First-principles data

formula	symmetry	case	functional	result	measured
cubic Cr1 Cu6 O8	Fm-3m, cubic	-	r²SCAN+U	density ρ 5.07 g/cm^3; formation energy ΔE<sub>cp</sub> relative to the most competing phases 118 meV per atom	-
hexagonal Al12 Pt7 Sr2	P-6, hexagonal	-	r2SCAN	density ρ 8.53 g/cm^3; formation energy ΔE<sub>cp</sub> relative to the most competing phases 14 meV per atom; cohesive energy E<sub>c</sub> 5.12 eV atom⁻¹; D(E<sub>F</sub>) 0.34 per eV per atom	-
LiInAs2O7	C2	-	r2SCAN	density ρ 4.57 g/cm^3; formation energy ΔE<sub>cp</sub> relative to the most competing phases 5 meV per atom; cohesive energy E<sub>c</sub> 4.34 eV atom⁻¹	-
orthorhombic Mn1 Pt4	Cmmm, orthorhombic	-	r2SCAN	density ρ 18.44 g/cm^3; formation energy ΔE<sub>cp</sub> relative to the most competing phases -3 meV per atom; cohesive energy E<sub>c</sub> 5.61 eV atom⁻¹; D(E<sub>F</sub>) 0.72 per eV per atom	-
hexagonal Ba1 Cu1 P1	P6<sub>3</sub>/mmc, hexagonal	-	r2SCAN	density ρ 5.50 g/cm^3; formation energy ΔE<sub>cp</sub> relative to the most competing phases -60 meV per atom; cohesive energy E<sub>c</sub> 3.99 eV atom⁻¹; D(E<sub>F</sub>) 0.11 per eV per atom	-
orthorhombic Na2 P1 Rb1	Pmmn, orthorhombic	-	r²SCAN+rVV10	density ρ 2.30 g/cm^3; formation energy ΔE<sub>cp</sub> relative to the most competing phases 13 meV per atom; cohesive energy E<sub>c</sub> 2.07 eV atom⁻¹	-
Cu2MgSnS4	I-42m	-	r2SCAN	density ρ 4.01 g/cm^3; formation energy ΔE<sub>cp</sub> relative to the most competing phases 19 meV per atom; cohesive energy E<sub>c</sub> 3.80 eV atom⁻¹	-
monoclinic Ca2 Ga1 Ge1 N1	P2<sub>1</sub>/m, monoclinic	-	r2SCAN	density ρ 3.88 g/cm^3; formation energy ΔE<sub>cp</sub> relative to the most competing phases 103 meV per atom; cohesive energy E<sub>c</sub> 3.88 eV atom⁻¹; D(E<sub>F</sub>) 0.17 per eV per atom	-
monoclinic Co1 Nb2 O21 P6	P2<sub>1</sub>/c, monoclinic	-	r²SCAN+U	density ρ 3.19 g/cm^3; formation energy ΔE<sub>cp</sub> relative to the most competing phases -15 meV per atom	-
orthorhombic Al5 Co1 Mn1	Cmcm, orthorhombic	-	r2SCAN	density ρ 4.20 g/cm^3; formation energy ΔE<sub>cp</sub> relative to the most competing phases 13 meV per atom; cohesive energy E<sub>c</sub> 4.01 eV atom⁻¹; D(E<sub>F</sub>) 0.31 per eV per atom	-
trigonal Al5 Mn4	P-3m1, trigonal	non-spin-polarized	r2SCAN	density ρ 5.29 g/cm^3; cohesive energy E<sub>c</sub> 3.37 eV atom⁻¹; D(E<sub>F</sub>) 1.286 per eV per atom	-
cubic B1 N1	Fm-3m, cubic	-	r2SCAN	density ρ 3.87 g/cm^3; formation energy ΔE<sub>cp</sub> relative to the most competing phases 1936 meV per atom; cohesive energy E<sub>c</sub> 4.93 eV atom⁻¹	B1 N1 (cubic, F-43m): density 3.48 g/cm³ (theoretical full density); B1 N1 (phase not stated): cohesive energy 309 kcal/mol, or 6.7 eV per atom